{"formula": "rhombohedral KLi₂Au₃P₂", "sg": "R3̄m", "xc": "PBEsol", "max. Γ phonon freq. (computed cell) [cm-1]": 379.1}
{"formula": "monoclinic Mg₂AlGa₃O₈", "sg": "Cm", "xc": "PBEsol", "max. Γ phonon freq. (computed cell) [cm-1]": 711.5, "mixing energy relative to MgAl₂O₄ and MgGa₂O₄ in the R3m structure [meV/atom]": -4.917, "orientationally averaged effective hole mass (harmonic average) [m_0]": 2.083}
{"formula": "rhombohedral ordered Fe₂Se₁.₅S₁.₅", "sg": "R32", "xc": "SevenNet-0 (machine-learned potential)", "max. Γ phonon freq. (computed cell) [cm-1]": 308.4}
{"formula": "orthorhombic Ba₂Sc₂Cu₂TeSe₅", "sg": "Amm2", "xc": "MACE-MPA-0 (machine-learned potential)", "max. Γ phonon freq. (computed cell) [cm-1]": 234.8, "mixing energy relative to BaScCuTe₃ and BaScCuSe₃ in the Cmcm structure [meV/atom]": 16.20}
{"formula": "monoclinic InScAl₂O₆", "sg": "Cm", "xc": "MACE-MPA-0 (machine-learned potential)", "max. Γ phonon freq. (computed cell) [cm-1]": 715.6}
{"formula": "monoclinic Mn₂Ru₅RhGa₄", "sg": "Cm", "xc": "SevenNet-l3i5 (machine-learned potential)", "remark": "not the ground state", "max. Γ phonon freq. (computed cell) [cm-1]": 232.1, "mixing energy relative to MnRh₃Ga₂ and MnRu₃Ga₂ in the Cmmm structure [meV/atom]": -9.830}
{"formula": "cubic CsRb₃Pb₄Br₁₂", "sg": "Im3̄m", "xc": "PET-OMAD-S (machine-learned potential)", "max. Γ phonon freq. (computed cell) [cm-1]": 164.9}
{"formula": "orthorhombic Bi₂As₂Se₃O₄", "sg": "Amm2", "xc": "SevenNet-l3i5 (machine-learned potential)", "max. Γ phonon freq. (computed cell) [cm-1]": 433.2}
{"formula": "monoclinic Tl₄CdHgSe₄", "sg": "P2/m", "xc": "N12", "max. Γ phonon freq. (computed cell) [cm-1]": 269.5}
{"formula": "orthorhombic ordered Hf₀.₇₅Zr₁.₂₅O", "sg": "Imm2", "xc": "MACE-MPA-0 (machine-learned potential)", "max. Γ phonon freq. (computed cell) [cm-1]": 453.1, "mixing energy relative to Zr₂O and Hf₂O in the P42/mnm structure [meV/atom]": -1.978}
{"formula": "orthorhombic SrPd₂AsP₃", "sg": "Imm2", "xc": "MACE-MPA-0 (machine-learned potential)", "max. Γ phonon freq. (computed cell) [cm-1]": 405.7}
{"formula": "monoclinic Mn₂NiPtS₄O₁₆", "sg": "C2/m", "xc": "PET-OMat-S (machine-learned potential)", "max. Γ phonon freq. (computed cell) [cm-1]": 1167}